compound; case; functional; remark; most negative segregation energy among the sites, from the most stable site in bulk Mo (negative = attractive) [eV]
P at the Σ5 (001) twist grain boundary in bcc Mo; 1.01 solute atoms per nm²; RPBE; the same calculation in r2SCAN missed its lab check; -1.58